Computed values

Stillinger-Weber (force field) gives the (110) surface of zinc blende HgTe (14.1 Å film) a surface energy of 0.42 J/m2.

PBEsol gives the (11-20) surface of Ni2Ge [P63/mmc] (7.9 Å film) a surface energy of 1.52 J/m2.

PBE gives the (001) surface of cubic ReSi [P2_13] (9.5 Å film) (remark: doubtful: it includes the strain energy of another functional's geometry) a surface energy of 2.45 J/m2.

LDA predicts that the (11-20) surface of trigonal BeZn2S3 [P3m1] (3.7 Å film) (remark: doubtful: it includes the strain energy of another functional's geometry) has a surface energy of 0.51 J/m2.

PBE predicts that the (101) surface of tetragonal SrCo2As2 [I4/mmm] (7.5 Å film) has a surface energy of 0.83 J/m2.

PET-OMAD-S (machine-learned potential) gives the (11-20) surface of rhombohedral PtCoOSe [R3m] (4.7 Å film) a surface energy of 0.88 J/m2.

LDA gives the (110) surface of tetragonal LaNiSi [I4_1md] (7.3 Å film) a surface energy of 1.38 J/m2.

rSCAN predicts that the (11-20) surface of hexagonal YTeCl [P6_3mc] (8.5 Å film) (remark: doubtful: it includes the strain energy of another functional's geometry) has a surface energy of 0.44 J/m2.

r2SCAN predicts that the (100) surface of orthorhombic WTiO4 [Imm2] (6.0 Å film) (remark: doubtful: it includes the strain energy of another functional's geometry) has a surface energy of 0.52 J/m2.

r2SCAN predicts that the (110) surface of WMoGe2Si2 [C2/m] (6.0 Å film) (remark: doubtful: it includes the strain energy of another functional's geometry) has a surface energy of 1.97 J/m2.

PET-MAD-S 1.6 (machine-learned potential) predicts that the (100) surface of MnP-type IrSi [Pnma] (8.3 Å film) has a surface energy of 2.65 J/m2.

When Ag (Fm-3m) is measured, the mean surface energy is 1.14 J/m² (crystal-vapour). PBEsol gives the (001) surface of Ag (18.2 Å film) a surface energy of 1.07 J/m2.